According to r2SCAN+rVV10 with HSE06 band edges, Zn_{Mo} in molybdenite (molybdenum disulfide) in P63/mmc (remark: further charges may be stable) has a transition level above valence band (0/-1) of 0.37 eV, a transition level below conduction band (0/-1) of 1.11 eV and a transition level below conduction band (-1/-2) of 0.43 eV. According to hybrid DFT (HSE06), Nb vacancy in ferroelectric LiNbO3 in R3c (remark: further charges may be stable) has a transition level above valence band (+3/+2) of 0.74 eV, a transition level below conduction band (+3/+2) of 4.38 eV, a transition level above valence band (+2/0) of 1.52 eV, a transition level below conduction band (+2/0) of 3.60 eV, a transition level above valence band (0/-5) of 2.50 eV and a transition level below conduction band (0/-5) of 2.62 eV. According to hybrid DFT (HSE06), La_{Ca} in burpalite (ZrCaNa2Si2O7F2) (remark: further charges may be stable) has a transition level above valence band (+1/0) of 6.09 eV and a transition level below conduction band (+1/0) of 0.64 eV. At the r2SCAN with HSE06 band edges level, Nb vacancy in fergusonite LaNbO4 in C2/c shows a transition level above valence band (+3/+2) of 0.39 eV, a transition level below conduction band (+3/+2) of 4.97 eV, a transition level above valence band (0/-1) of 2.15 eV, a transition level below conduction band (0/-1) of 3.22 eV, a transition level above valence band (-1/-5) of 2.42 eV and a transition level below conduction band (-1/-5) of 2.95 eV. At the hybrid DFT (HSE06) level, F on S's site in Cu2MgSiSeS3 in Cm (site 2a at 0.89 0 0.73) shows a transition level above valence band (+1/-1) of 1.62 eV and a transition level below conduction band (+1/-1) of 1.06 eV. At the hybrid DFT (HSE06) level, N on C's site in MgB12C2 in Imma shows a transition level above valence band (+1/0) of 1.73 eV, a transition level below conduction band (+1/0) of 1.21 eV, a transition level above valence band (0/-1) of 2.56 eV and a transition level below conduction band (0/-1) of 0.38 eV. At the DD-RSH-CAM level, Mg_{Na} in monoclinic Al6NaRb2F21 in C2 (remark: further charges may be stable; By its imaginary polar vibration the perfect crystal would distort at 0 K, and these numbers are for the undistorted form) shows a transition level above valence band (+1/-1) of 13.51 eV and a transition level below conduction band (+1/-1) of 1.06 eV. At the DFT (r2SCAN) level, Be on In's site next to Zn on In's site in zinc-blende InP in F-43m (remark: the host may rearrange around Be_In–Zn_In(0)) shows a transition level above valence band (0/-2) of 0.09 eV.